Simulation summary

| compound | symmetry | theory | elastic constant C44 [GPa] | Poisson's ratio (Hill average) | longitudinal speed of sound in a polycrystal [km/s] | transverse speed of sound in a polycrystal [km/s] | elastic Debye temperature [K] |
|---|---|---|---|---|---|---|---|
| Ni2CoAl4 | P4/mmm | MACE-MPA-0 (machine-learned potential) | 82.70 | 0.279 | 6.882 | 3.811 | 534.0 |